Relaxed structures from a DFT study of SiH2Cl2 adsorbed on Si-terminated TaSi2(10-12) precovered with 3.9 N(CH3)2 per nm²

They can include metastable forms and reference structures, such as a clean host or a free molecule. Learned potentials proposed many of the starting structures, and made any amorphous part.

A slab (C12Cl2H38N6Si61Ta27), relaxed in rev-vdW-DF2 with the first 45 atoms held:
146
Lattice="14.3049 0 0 -4.6427 10.6756 0 0 0 27.5" pbc="T T F"
Si 10.787 1.638 6
Si 6.519 2.264 6.038
Si -0.298 5.197 6
Si 9.74 5.822 6.038
Si 2.923 8.755 6
Si -1.344 9.381 6.038
Si 13.721 0.529 6.488
Si 2.636 4.087 6.488
Si 5.857 7.646 6.488
Ta 8.317 0.564 6.88
Si 4.068 1.101 6.86
Ta 11.538 4.123 6.88
Si 7.289 4.66 6.86
Ta 0.454 7.681 6.88
Si 10.509 8.218 6.86
Ta 0.257 3.004 7.31
Ta 3.478 6.563 7.31
Ta 6.698 10.121 7.31
Ta 1.67 0.107 7.74
Ta 4.891 3.665 7.74
Ta 8.112 7.224 7.74
Si 9.069 3.049 7.759
Si -2.015 6.607 7.759
Si 1.205 10.166 7.759
Si 12.182 1.921 8.132
Si 1.098 5.48 8.132
Si 4.319 9.038 8.132
Si 6.761 2.045 8.581
Si 2.493 2.671 8.62
Si 9.981 5.604 8.581
Si 5.714 6.229 8.62
Si -1.103 9.162 8.581
Si 8.935 9.788 8.62
Si 9.695 0.936 9.069
Si -1.389 4.494 9.069
Si 1.831 8.053 9.069
Si 0.042 1.508 9.442
Si 3.263 5.067 9.442
Si 6.483 8.625 9.442
Ta 4.291 0.971 9.461
Ta 7.512 4.53 9.461
Ta 10.733 8.088 9.461
Ta 10.536 3.411 9.891
Ta -0.548 6.97 9.891
Ta 2.672 10.528 9.891
Ta 11.948 0.526 10.294
Si 5.034 3.44 10.286
Ta 0.861 4.085 10.295
Si 8.273 7.02 10.298
Ta 4.081 7.636 10.288
Si -2.816 10.555 10.297
Si 8.186 2.309 10.701
Si 11.403 5.865 10.717
Si 0.31 9.425 10.722
Si 4.901 10.18 11.133
Si 2.68 2.473 11.23
Si 12.768 3.077 11.189
Si 1.694 6.632 11.19
Si 9.141 9.598 11.21
Si 5.891 6.067 11.297
Si 5.655 1.356 11.719
Si 8.929 4.908 11.726
Si -2.174 8.476 11.734
Ta 0.292 1.409 12.002
Ta 3.519 4.965 11.996
Ta 6.751 8.556 11.968
Si 10.355 1.906 12.191
Si -0.738 5.466 12.203
Si 2.493 9.031 12.199
Ta 6.509 3.807 12.32
Ta 3.292 0.26 12.37
Ta 9.753 7.381 12.351
Si 12.193 0.368 12.904
Ta 7.899 0.868 12.861
Si 1.076 3.894 12.898
Ta 11.166 4.37 12.892
Si 4.302 7.434 12.927
Ta 0.084 7.941 12.885
Si 4.114 2.701 13.167
Si -3.766 9.795 13.163
Si 7.365 6.331 13.267
Si 5.091 9.861 13.518
Si 8.722 3.257 13.557
Si -2.333 6.792 13.575
Si 0.89 10.321 13.594
Si 13.01 2.664 13.84
Si 1.846 6.123 13.831
N 6.669 0.444 14.833
N -1.247 7.566 14.85
N 9.887 3.84 14.861
H 5.707 2.328 15.048
N 6.996 6.422 14.977
H -2.015 9.553 14.981
H 10.451 1.791 15.103
H 6.067 4.545 15.118
H 9.388 5.877 15.214
H 7.942 8.29 15.211
H 2.923 9.229 15.2
H 13.956 0.23 15.26
H 2.325 3.576 15.258
H -0.481 5.641 15.306
N -0.911 2.249 15.513
N 2.275 5.674 15.49
C -1.692 8.734 15.634
C 6.179 1.557 15.668
C 10.171 2.659 15.714
C 6.138 5.493 15.674
C 7.248 7.623 15.745
C 9.624 4.97 15.774
H 5.111 5.895 15.771
C -0.828 6.541 15.823
C 2.619 10.126 15.752
C -0.185 1.07 15.95
H 6.304 8.187 15.923
H 0.911 1.246 16.009
C 2.629 4.354 15.973
H 7.028 2.011 16.207
H -1.599 4.093 16.234
H 3.716 4.239 16.155
H 2.014 7.64 16.158
H -0.844 9.097 16.242
H 3.51 10.565 16.233
H 9.276 2.405 16.311
H -2.527 8.46 16.307
H 5.438 1.194 16.406
H 10.986 2.887 16.41
H 10.531 5.151 16.377
H -0.012 6.933 16.446
H 8.793 4.734 16.464
H -1.674 6.281 16.488
C 2.465 6.7 16.495
H 1.891 9.848 16.538
C -0.967 3.257 16.554
H 11.092 0.02 16.656
H 6.521 5.282 16.693
H 3.537 6.894 16.71
H 7.683 7.368 16.731
H 0.035 3.659 16.802
H 2.114 4.153 16.933
H 13.772 0.764 16.953
H 12.917 2.833 17.487
H 1.99 6.408 17.453
H 5.049 9.107 17.955
Si 6.046 10.204 17.996
Cl 9.86 1.096 19.05
Cl 7.72 9.531 18.987

A slab (C12Cl2H38N6Si61Ta27), relaxed in rev-vdW-DF2 with the first 45 atoms held:
146
Lattice="14.3049 0 0 -4.6427 10.6756 0 0 0 27.5" pbc="T T F"
Si 10.787 1.638 6
Si 6.519 2.264 6.038
Si -0.298 5.197 6
Si 9.74 5.822 6.038
Si 2.923 8.755 6
Si -1.344 9.381 6.038
Si 13.721 0.529 6.488
Si 2.636 4.087 6.488
Si 5.857 7.646 6.488
Ta 8.317 0.564 6.88
Si 4.068 1.101 6.86
Ta 11.538 4.123 6.88
Si 7.289 4.66 6.86
Ta 0.454 7.681 6.88
Si 10.509 8.218 6.86
Ta 0.257 3.004 7.31
Ta 3.478 6.563 7.31
Ta 6.698 10.121 7.31
Ta 1.67 0.107 7.74
Ta 4.891 3.665 7.74
Ta 8.112 7.224 7.74
Si 9.069 3.049 7.759
Si -2.015 6.607 7.759
Si 1.205 10.166 7.759
Si 12.182 1.921 8.132
Si 1.098 5.48 8.132
Si 4.319 9.038 8.132
Si 6.761 2.045 8.581
Si 2.493 2.671 8.62
Si 9.981 5.604 8.581
Si 5.714 6.229 8.62
Si -1.103 9.162 8.581
Si 8.935 9.788 8.62
Si 9.695 0.936 9.069
Si -1.389 4.494 9.069
Si 1.831 8.053 9.069
Si 0.042 1.508 9.442
Si 3.263 5.067 9.442
Si 6.483 8.625 9.442
Ta 4.291 0.971 9.461
Ta 7.512 4.53 9.461
Ta 10.733 8.088 9.461
Ta 10.536 3.411 9.891
Ta -0.548 6.97 9.891
Ta 2.672 10.528 9.891
Ta 11.951 0.509 10.278
Si 5.029 3.437 10.292
Ta 0.856 4.069 10.287
Si 8.29 7.007 10.319
Ta 4.087 7.652 10.281
Si -2.834 10.567 10.313
Si 8.164 2.326 10.698
Si 11.397 5.855 10.713
Si 0.3 9.434 10.704
Si 2.693 2.466 11.205
Si 12.775 3.05 11.183
Si 5.88 6.008 11.167
Si 1.704 6.64 11.166
Si 4.914 10.206 11.159
Si 9.114 9.57 11.349
Si 5.648 1.363 11.748
Si 8.863 4.904 11.687
Si -2.194 8.465 11.758
Ta 0.278 1.414 11.998
Ta 3.512 4.964 12.006
Ta 6.704 8.524 12.004
Si 10.405 1.856 12.148
Si -0.677 5.452 12.169
Si 2.493 9.042 12.167
Ta 6.504 3.8 12.343
Ta 3.279 0.25 12.375
Ta 9.734 7.277 12.481
Si 12.211 0.368 12.911
Ta 7.931 0.843 12.865
Si 1.183 4.034 12.868
Ta 11.107 4.421 12.892
Si 4.359 7.586 12.87
Ta 0.124 7.943 12.853
Si 7.233 6.244 13.121
Si 4.045 2.68 13.196
Si -3.743 9.877 13.343
Si 8.814 3.165 13.485
Si -2.199 6.769 13.527
Si 0.879 10.35 13.557
Si -0.892 3.033 13.811
Si 5.244 9.98 13.799
Si 2.291 6.655 13.871
H 11.823 3.291 14.228
H 9.505 7.154 14.416
N 6.649 0.41 14.813
Si 9.899 5.621 14.821
N -1.056 7.39 14.818
H 4.563 5.239 14.923
H 5.891 2.399 14.964
H 8.427 8.737 14.954
N -4.122 9.91 15.05
H -1.61 9.407 15.098
H 2.759 9.14 15.241
H 1.582 3.143 15.311
H 1.949 0.738 15.444
H -1.196 5.337 15.416
H 0.445 5.991 15.396
H 5.894 7.64 15.442
N -0.523 2.996 15.533
N 2.854 6.331 15.52
N 5.589 9.723 15.501
C 6.245 1.587 15.611
C -0.594 6.228 15.629
C -1.323 8.542 15.699
C 9.008 9.331 15.669
C 3.941 5.409 15.814
C 2.434 10.044 15.77
H 9.977 1.106 15.868
Cl 8.019 5.115 15.854
C 1.169 0.156 15.959
H 8.351 10.142 16.035
C 0.798 3.286 16.07
H 3.567 4.419 16.148
H 7.117 1.957 16.174
H 11.773 2.817 16.169
C 5.823 8.461 16.17
H -0.395 8.796 16.239
H 5.439 1.316 16.318
C 10.299 0.19 16.391
H 0.42 0.849 16.369
H 0.86 4.324 16.441
H -2.114 8.308 16.426
H 1.596 9.795 16.446
H 3.265 10.421 16.378
H 1.478 7.585 16.507
H 9.277 8.692 16.532
C 12.78 2.941 16.587
H 4.584 5.815 16.615
Cl 10.768 6.182 16.697
H -0.7 6.454 16.698
C 2.274 6.87 16.736
H 11.327 0.35 16.768
H 6.758 8.475 16.759
H -3.011 10.295 16.811
H 1.033 2.628 16.923
H 4.999 8.23 16.876
H -1.522 3.866 17.193
H 9.652 0.054 17.282
H 12.977 2.093 17.271
H 3.047 7.395 17.329
H 1.852 6.076 17.384

A slab (C12Cl2H38N6Si61Ta27), relaxed in rev-vdW-DF2 with the first 45 atoms held:
146
Lattice="14.3049 0 0 -4.6427 10.6756 0 0 0 27.5" pbc="T T F"
Si 10.787 1.638 6
Si 6.519 2.264 6.038
Si -0.298 5.197 6
Si 9.74 5.822 6.038
Si 2.923 8.755 6
Si -1.344 9.381 6.038
Si 13.721 0.529 6.488
Si 2.636 4.087 6.488
Si 5.857 7.646 6.488
Ta 8.317 0.564 6.88
Si 4.068 1.101 6.86
Ta 11.538 4.123 6.88
Si 7.289 4.66 6.86
Ta 0.454 7.681 6.88
Si 10.509 8.218 6.86
Ta 0.257 3.004 7.31
Ta 3.478 6.563 7.31
Ta 6.698 10.121 7.31
Ta 1.67 0.107 7.74
Ta 4.891 3.665 7.74
Ta 8.112 7.224 7.74
Si 9.069 3.049 7.759
Si -2.015 6.607 7.759
Si 1.205 10.166 7.759
Si 12.182 1.921 8.132
Si 1.098 5.48 8.132
Si 4.319 9.038 8.132
Si 6.761 2.045 8.581
Si 2.493 2.671 8.62
Si 9.981 5.604 8.581
Si 5.714 6.229 8.62
Si -1.103 9.162 8.581
Si 8.935 9.788 8.62
Si 9.695 0.936 9.069
Si -1.389 4.494 9.069
Si 1.831 8.053 9.069
Si 0.042 1.508 9.442
Si 3.263 5.067 9.442
Si 6.483 8.625 9.442
Ta 4.291 0.971 9.461
Ta 7.512 4.53 9.461
Ta 10.733 8.088 9.461
Ta 10.536 3.411 9.891
Ta -0.548 6.97 9.891
Ta 2.672 10.528 9.891
Ta 11.947 0.525 10.289
Si 5.035 3.44 10.288
Ta 0.861 4.084 10.296
Si 8.274 7.018 10.3
Ta 4.081 7.634 10.287
Si -2.816 10.556 10.299
Si 8.185 2.311 10.701
Si 11.401 5.865 10.719
Si 0.31 9.426 10.721
Si 4.9 10.176 11.128
Si 2.683 2.474 11.234
Si 12.77 3.076 11.189
Si 1.694 6.631 11.186
Si 9.144 9.599 11.211
Si 5.893 6.066 11.299
Si 5.655 1.357 11.723
Si 8.926 4.909 11.734
Si -2.178 8.479 11.737
Ta 0.294 1.407 12
Ta 3.519 4.965 11.996
Ta 6.752 8.555 11.967
Si 10.351 1.908 12.186
Si -0.738 5.464 12.201
Si 2.491 9.029 12.195
Ta 6.51 3.807 12.328
Ta 3.294 0.26 12.373
Ta 9.75 7.382 12.354
Si 12.183 0.358 12.888
Ta 7.902 0.864 12.858
Si 1.074 3.887 12.902
Ta 11.166 4.366 12.892
Si 4.302 7.433 12.926
Ta 0.082 7.941 12.881
Si 4.116 2.701 13.174
Si -3.766 9.8 13.171
Si 7.354 6.337 13.286
Si 5.09 9.857 13.512
Si 8.723 3.251 13.565
Si -2.335 6.788 13.57
Si 0.895 10.319 13.597
Si 12.967 2.609 13.83
Si 1.84 6.129 13.816
N 6.691 0.433 14.828
N -1.245 7.553 14.846
N 9.888 3.834 14.871
N 6.98 6.454 14.994
H -2.012 9.539 14.985
H 10.44 1.782 15.143
H 5.706 2.305 15.066
H 13.61 0.08 15.221
H 6.083 4.561 15.155
H 9.371 5.871 15.2
H 7.882 8.345 15.195
H 2.928 9.209 15.185
H 2.322 3.598 15.252
H -0.475 5.628 15.294
N 13.337 2.153 15.497
N 2.264 5.694 15.479
C -1.68 8.72 15.634
C 6.217 1.546 15.67
C 10.187 2.667 15.74
C 6.161 5.506 15.714
C 2.642 10.108 15.741
C 9.627 4.975 15.77
C -0.832 6.521 15.816
C 7.218 7.668 15.752
H 5.135 5.895 15.855
C 13.831 0.871 15.952
C 2.64 4.382 15.956
H 6.27 8.211 15.96
H 0.626 0.872 16.111
H 3.73 4.273 16.117
H 7.076 2.018 16.177
H -1.43 4.064 16.221
H 1.969 7.652 16.154
H -0.826 9.08 16.234
H 3.543 10.532 16.217
H -2.505 8.447 16.32
H 5.518 1.171 16.439
H 9.305 2.433 16.366
H 11.025 2.905 16.404
H 10.541 5.175 16.355
C -0.889 3.164 16.532
H 8.808 4.741 16.475
H -1.685 6.253 16.469
C 2.45 6.723 16.482
H -0.026 6.912 16.451
H 1.914 9.837 16.53
H 3.039 1.44 16.688
H 6.583 5.292 16.718
H 3.52 6.944 16.676
H 7.688 7.428 16.726
H 0.156 3.454 16.759
H 13.348 0.596 16.91
H 2.145 4.19 16.931
H 2 6.418 17.447
H 12.968 2.795 17.476
Si 2.954 1.551 18.165
H 1.67 2.106 18.654
Cl 4.479 2.768 18.831
Cl -1.452 10.346 18.974

A slab (C12Cl2H38N6Si61Ta27), relaxed in rev-vdW-DF2 with the first 45 atoms held:
146
Lattice="14.3049 0 0 -4.6427 10.6756 0 0 0 27.5" pbc="T T F"
Si 10.787 1.638 6
Si 6.519 2.264 6.038
Si -0.298 5.197 6
Si 9.74 5.822 6.038
Si 2.923 8.755 6
Si -1.344 9.381 6.038
Si 13.721 0.529 6.488
Si 2.636 4.087 6.488
Si 5.857 7.646 6.488
Ta 8.317 0.564 6.88
Si 4.068 1.101 6.86
Ta 11.538 4.123 6.88
Si 7.289 4.66 6.86
Ta 0.454 7.681 6.88
Si 10.509 8.218 6.86
Ta 0.257 3.004 7.31
Ta 3.478 6.563 7.31
Ta 6.698 10.121 7.31
Ta 1.67 0.107 7.74
Ta 4.891 3.665 7.74
Ta 8.112 7.224 7.74
Si 9.069 3.049 7.759
Si -2.015 6.607 7.759
Si 1.205 10.166 7.759
Si 12.182 1.921 8.132
Si 1.098 5.48 8.132
Si 4.319 9.038 8.132
Si 6.761 2.045 8.581
Si 2.493 2.671 8.62
Si 9.981 5.604 8.581
Si 5.714 6.229 8.62
Si -1.103 9.162 8.581
Si 8.935 9.788 8.62
Si 9.695 0.936 9.069
Si -1.389 4.494 9.069
Si 1.831 8.053 9.069
Si 0.042 1.508 9.442
Si 3.263 5.067 9.442
Si 6.483 8.625 9.442
Ta 4.291 0.971 9.461
Ta 7.512 4.53 9.461
Ta 10.733 8.088 9.461
Ta 10.536 3.411 9.891
Ta -0.548 6.97 9.891
Ta 2.672 10.528 9.891
Ta 11.955 0.518 10.291
Si 5.027 3.441 10.292
Ta 0.858 4.076 10.289
Si 8.287 7.013 10.323
Ta 4.089 7.653 10.282
Si -2.841 10.575 10.313
Si 8.167 2.325 10.701
Si 11.396 5.864 10.73
Si 0.306 9.436 10.698
Si 2.689 2.469 11.208
Si 12.774 3.057 11.153
Si 5.883 6.011 11.176
Si 1.704 6.64 11.173
Si 4.919 10.212 11.167
Si 9.119 9.573 11.363
Si 5.656 1.367 11.743
Si 8.872 4.896 11.659
Si -2.185 8.478 11.733
Ta 0.279 1.42 11.992
Ta 3.5 4.959 12.01
Ta 6.707 8.521 12.008
Si 10.421 1.864 12.193
Si -0.677 5.468 12.177
Si 2.502 9.044 12.172
Ta 6.506 3.802 12.337
Ta 3.29 0.25 12.367
Ta 9.725 7.267 12.521
Si 12.225 0.386 12.928
Ta 7.938 0.845 12.872
Si 1.146 3.989 12.887
Ta 11.12 4.447 12.943
Si 4.351 7.572 12.87
Ta 0.131 7.955 12.851
Si 7.242 6.23 13.138
Si 4.039 2.671 13.196
Si -3.713 9.899 13.344
Si 8.8 3.177 13.482
Si -2.189 6.834 13.509
Si 0.886 10.359 13.55
Si -1.044 3.041 13.791
Si 5.231 9.955 13.816
Si 2.276 6.626 13.904
H 9.468 7.341 14.393
N 6.639 0.418 14.816
H 11.259 4.528 14.79
H 4.544 5.145 14.845
Si 9.839 5.723 14.773
N -1.053 7.438 14.803
H 5.896 2.412 14.961
H -0.406 5.429 14.951
H 8.445 8.835 14.999
H -1.57 9.457 15.133
N -4.085 9.977 15.054
H 2.748 9.15 15.25
H 2.04 0.767 15.424
H 1.417 3.173 15.424
H 5.939 7.565 15.372
N -0.688 2.945 15.519
N 2.905 6.289 15.534
N 5.57 9.637 15.511
C 6.229 1.594 15.611
C -0.591 6.288 15.604
C 8.969 9.552 15.641
C -1.276 8.579 15.707
C 3.955 5.306 15.759
C 2.412 10.052 15.777
H 8.3 10.428 15.772
C 1.244 0.214 15.947
Cl 8.159 4.843 15.878
H 9.888 0.989 15.981
H 11.592 2.632 16.013
C 0.583 3.312 16.128
H 3.547 4.32 16.065
H 0.335 6.559 16.107
C 5.883 8.363 16.126
H 7.092 1.953 16.195
H -0.323 8.802 16.216
H 0.52 0.934 16.349
H 5.405 1.328 16.3
H -1.34 6.014 16.36
H 1.565 9.8 16.441
H 3.23 10.43 16.399
C 10.245 0.061 16.456
C 12.542 2.893 16.497
H 0.591 4.363 16.468
H -2.041 8.345 16.461
H 4.64 5.653 16.554
Cl 10.586 6.499 16.621
H 1.73 7.656 16.64
H 9.135 9.089 16.632
H 6.848 8.391 16.666
H 11.269 0.238 16.836
C 2.438 6.836 16.794
H -2.952 10.347 16.803
H 5.107 8.088 16.867
H 0.786 2.693 17.019
H 12.403 3.863 17.015
H 12.759 2.13 17.27
H 4.968 10.531 17.342
H 1.955 6.068 17.434
H 3.291 7.239 17.37

A slab (C12Cl2H38N6Si61Ta27), relaxed in rev-vdW-DF2 with the first 45 atoms held:
146
Lattice="14.3049 0 0 -4.6427 10.6756 0 0 0 27.5" pbc="T T F"
Si 10.787 1.638 6
Si 6.519 2.264 6.038
Si -0.298 5.197 6
Si 9.74 5.822 6.038
Si 2.923 8.755 6
Si -1.344 9.381 6.038
Si 13.721 0.529 6.488
Si 2.636 4.087 6.488
Si 5.857 7.646 6.488
Ta 8.317 0.564 6.88
Si 4.068 1.101 6.86
Ta 11.538 4.123 6.88
Si 7.289 4.66 6.86
Ta 0.454 7.681 6.88
Si 10.509 8.218 6.86
Ta 0.257 3.004 7.31
Ta 3.478 6.563 7.31
Ta 6.698 10.121 7.31
Ta 1.67 0.107 7.74
Ta 4.891 3.665 7.74
Ta 8.112 7.224 7.74
Si 9.069 3.049 7.759
Si -2.015 6.607 7.759
Si 1.205 10.166 7.759
Si 12.182 1.921 8.132
Si 1.098 5.48 8.132
Si 4.319 9.038 8.132
Si 6.761 2.045 8.581
Si 2.493 2.671 8.62
Si 9.981 5.604 8.581
Si 5.714 6.229 8.62
Si -1.103 9.162 8.581
Si 8.935 9.788 8.62
Si 9.695 0.936 9.069
Si -1.389 4.494 9.069
Si 1.831 8.053 9.069
Si 0.042 1.508 9.442
Si 3.263 5.067 9.442
Si 6.483 8.625 9.442
Ta 4.291 0.971 9.461
Ta 7.512 4.53 9.461
Ta 10.733 8.088 9.461
Ta 10.536 3.411 9.891
Ta -0.548 6.97 9.891
Ta 2.672 10.528 9.891
Ta 11.949 0.526 10.295
Si 5.035 3.44 10.286
Ta 0.861 4.084 10.292
Si 8.275 7.019 10.303
Ta 4.082 7.634 10.287
Si -2.816 10.554 10.299
Si 8.186 2.31 10.7
Si 11.401 5.867 10.718
Si 0.31 9.425 10.72
Si 4.901 10.18 11.127
Si 2.68 2.472 11.231
Si 12.768 3.077 11.185
Si 1.695 6.629 11.187
Si 9.144 9.597 11.215
Si 5.894 6.066 11.295
Si 5.654 1.356 11.719
Si 8.924 4.911 11.734
Si -2.177 8.474 11.739
Ta 0.292 1.41 12.004
Ta 3.521 4.962 11.994
Ta 6.751 8.557 11.968
Si 10.357 1.906 12.191
Si -0.741 5.466 12.199
Si 2.493 9.028 12.193
Ta 6.509 3.806 12.323
Ta 3.292 0.258 12.37
Ta 9.75 7.382 12.363
Si 12.195 0.371 12.905
Ta 7.897 0.864 12.858
Si 1.076 3.895 12.89
Ta 11.164 4.373 12.891
Si 4.301 7.434 12.924
Ta 0.087 7.936 12.878
Si 4.114 2.7 13.169
Si -3.765 9.797 13.173
Si 7.342 6.344 13.283
Si 5.09 9.865 13.51
Si 8.724 3.245 13.553
Si -2.33 6.794 13.585
Si 0.893 10.316 13.587
Si 13.015 2.689 13.83
Si 1.852 6.111 13.832
N 6.67 0.426 14.832
N -1.213 7.566 14.839
N 9.878 3.821 14.866
N 6.907 6.413 14.984
H -2.005 9.545 14.99
H 10.467 1.776 15.122
H 5.684 2.295 15.06
H 6.271 4.42 15.143
H 14.02 0.315 15.23
H 2.235 3.534 15.24
H 9.327 5.849 15.206
H 7.61 8.378 15.246
H 2.917 9.206 15.177
H -0.461 5.636 15.297
N -0.913 2.306 15.51
N 2.289 5.633 15.482
C 6.124 5.391 15.644
H 5.043 5.62 15.605
C -1.615 8.743 15.628
C 6.172 1.529 15.674
C 10.165 2.642 15.724
C 6.948 7.649 15.737
C 2.62 10.098 15.741
C 9.599 4.953 15.77
C -0.784 6.545 15.813
H 5.94 8.114 15.831
C -0.251 1.112 15.985
C 2.571 4.293 15.961
H 0.814 1.29 16.243
H 7.018 1.994 16.21
H -1.645 4.138 16.215
H 3.65 4.123 16.151
H 2.131 7.606 16.165
H -0.734 9.132 16.17
H 3.515 10.522 16.228
H 9.262 2.375 16.305
H 5.441 1.154 16.415
H 10.964 2.884 16.433
H 10.507 5.169 16.358
H 0.051 6.934 16.412
H -2.386 8.463 16.367
H 8.784 4.704 16.475
H -1.618 6.304 16.5
C 2.523 6.639 16.499
H 1.889 9.812 16.521
C -1.017 3.307 16.552
H 6.424 5.288 16.706
H 3.601 6.768 16.729
H 9.692 8.791 16.657
H -0.028 3.714 16.84
H 7.315 7.45 16.764
H 13.545 0.749 16.903
H 2.041 4.114 16.916
H 2.019 6.368 17.448
H 12.839 2.873 17.468
Si 9.553 8.831 18.131
H 8.25 9.36 18.599
Cl 9.769 6.911 18.854
Cl -3.251 10.008 18.909
